crystal, symmetry, system, functional, work function φ [eV]
RhNiCu2, C2/m, "(010) surface, 3.8 Å film", BLYP, 4.0